Formula	Space group	System	Functional	Remark	Result
BeGeP$_{2}$	I$\bar{4}$2d, #122	-	HSE06 with spin-orbit coupling where it matters, at 300 K	-	HSE06 hole DOS mass 0.62 m_0
Mg$_{16}$InGa$_{7}$P$_{8}$N$_{32}$	Cm, #8	-	r²SCANh	-	computed band gap including spin-orbit coupling 3.83 eV; mass per unit volume 3.98 g/cm3; decomposition energy (negative if stable) 35 meV per atom
ZrOsAs	F$\bar{4}$3m, #216	-	r2SCAN	-	V/N 19.2 Å³ per atom
TiVO$_{4}$	C222$_{1}$, #20	(110) facet	r²SCAN+U+rVV10	-	γ$_{surf}$ 1.09 J/m2
MgZn$_{2}$BeO$_{4}$	I$\bar{4}$2m, #121	-	HSE06	-	computed energy gap 3.97 eV
Ta$_{2}$Nb	P$\bar{3}$m1, #164	(11$\bar{2}$0) facet	the study of adsorption in HSE06+D4 (starting from r²SCAN's structures)	-	HSE06-D4 E$_{ad}$ of O -2.76 eV
tau-boride Zr$_{2}$Co$_{21}$B$_{6}$	-	(111) facet	r2SCAN	-	γ$_{surf}$ 2.42 J/m2
FeCo$_{4}$Ga	C2/m, #12	silicon interstitial	r2SCAN	with the framework broken	binding energy E$_{b}$ of one inserted Si atom -2.95 eV
BaPt$_{2}$S$_{3}$	P4$_{1}$2$_{1}$2, #92	-	a calculation of effective masses (r²SCAN on HSE06's structure, without spin-orbit coupling)	-	energy separation to the next band at the valence band maximum 0.14 eV
KGdCuO$_{3}$	C2/m, #12	-	r²SCAN+U+rVV10	-	formation energy from the elements -2.29 eV atom⁻¹
La6WO12	R-3	-	py-sc-fermi, on r²SCAN's energies with HSE06's band edges	-	Fermi level position above the valence band edge at 700 K 1.44 eV; log₁₀ of the hole density p (cm⁻³) at 700 K 11.4
Sm$_{2}$As$_{4}$O$_{9}$	P$\bar{1}$, #2	-	r²SCAN+rVV10	-	mass per unit volume 5.54 g/cm3; decomposition energy (negative if stable) 13 meV per atom